First-principles data

With rev-vdW-DF2, we obtain for MoO2(NH2)Br(ad) → MoO2(NH2)(ad) + Br(ad) on β-Mo2N(001) (Mo/N-terminated) (remark: this method missed its lab check) a forward barrier Ea,fwd, referenced to the adsorbed reactant of 0.26 eV.
Calculations on an In atom (bonded to 5 O; 3.17 Å from the defect) at interstitial H (charge -1; as a hydroxyl; nearest metals Zn at 2.4 Å, Zn at 2.5 Å, Ga at 2.5 Å, Ga at 2.8 Å and In at 3.2 Å) in amorphous multicomponent oxide with In, Ga and Zn cations in a mole ratio of 1:1:4 with r2SCAN meta-GGA (remark: not checked against measurements; a learned potential made the glass; it may ionize in a larger cell; metals trap two of the electrons, and in HSE06 such forms are almost never as stable as charge +1; includes a lasting rearrangement of the glass; without the cell's charged background, about 0.2 eV higher per unit of positive charge; with the core hole its sign may differ) yield an In 1s XPS binding energy shift (initial-state approximation) referenced to the mean of all In sites in the defect-free film of 0.02 eV and an initial-state ΔBE(In 1s) vs. the same atom without the defect of -0.12 eV.
With RPBE//r2SCAN+rVV10, we obtain for the reaction H* + H* → H2(g) (recombinative desorption) at the two atoms of one dimer (Si-H and Si-H) on H-terminated Si(001)-(2×1) with a nearby top-layer Ge atom (one atom, nearest equivalent site not bonded to the reaction site) (2.36 nm² surface cell) (remark: not checked against measurements) a net reaction energy to the desorbed, separated products of 1.84 eV, a surface reaction energy excluding product desorption of 1.86 eV and a product desorption energy of -0.02 eV.
Calculations on a single In-for-Si substitution 3.0 Å under the mixed Co–Si termination of CoSi(100) with RPBE on rescaled rev-vdW-DF2 geometries (remark: the same calculation in rev-vdW-DF2 missed its lab check on pure metals) yield an energy of the impurity at this site relative to the same kind of site 4.4 Å deep (negative means more stable here) of -0.08 eV.
With spin-polarized r2SCAN+rVV10 on geometries relaxed without spin, we obtain for a shorted capacitor of wurtzite GaN (0001) between Pd(111) electrodes (8 cation planes thick, fcc Pd strained to fit the film, abrupt single-domain model) (remark: the same calculation in HSE06 missed its lab check; in GaN, electron barriers came out too high and hole barriers too low) an electron barrier height for polarization directed away from the interface of 1.52 eV, an electron barrier height for polarization directed toward the interface of 1.30 eV, a p-type Schottky barrier with polarisation pointing away from the interface of 0.81 eV and a depth of the valence-band maximum below the electrode Fermi level (P toward the interface) of 1.03 eV.
Calculations on a Ga atom (with a share of the trapped electrons; neighbours O at 1.81, 1.93 and 1.93 Å; nearest metal Ga at 2.52 Å; 1.5 Å from the defect) at an O vacancy (charge 0; the missing O was bonded to 2 Ga and 1 Zn; nearest metals Ga at 1.5 Å, Ga at 1.6 Å, Zn at 2.0 Å, Zn at 2.7 Å and Zn at 3.6 Å) in a-GaZnO (Ga:Zn = 1:2) with r2SCAN meta-GGA (remark: a learned potential made the glass) yield a change in s-orbital occupation in the atomic sphere relative to the same atom in the defect-free structure of 0.07.
With r2SCAN meta-GGA, we obtain for an O atom (of a hydroxyl; neighbours Ga at 1.83 Å (which has 4 O), In at 2.18 Å (5 O); H at 0.986 Å; 0.99 Å from the defect) at interstitial H (charge +1; as a hydroxyl; nearest metals Ga at 2.3 Å, Ga at 2.5 Å, Zn at 2.6 Å, In at 2.7 Å and Zn at 3.2 Å) in amorphous In-Ga-Zn oxide (In:Ga:Zn = 2:2:1) (remark: not checked against measurements; a learned potential made the glass; without the cell's charged background, about 0.2 eV higher per unit of positive charge; with the core hole its sign may differ) an O 1s XPS binding energy shift (initial-state approximation) referenced to the mean of all O sites in the defect-free film of 0.66 eV and an initial-state ΔBE(O 1s) vs. the same atom without the defect of 0.79 eV.
With r2SCAN meta-GGA, we obtain for beryllium at the zirconium position (Be_Zr) in monoclinic ZrO2 (charge state -2) a Bader charge on a single O atom at 1.7 Å from the defect centre of -1.45 e, an average Bader charge of 2 O atoms 1.8 Å from the defect center of -1.42 e, a Bader charge on a single O atom at 2.6 Å from the defect centre of -1.32 e, a Bader charge on a single O atom at 2.7 Å from the defect centre of -1.29 e, an average Bader charge of 2 O atoms 2.8 Å from the defect center of -1.30 e and a Bader charge on a single Zr atom at 3.0 Å from the defect centre of 2.63 e.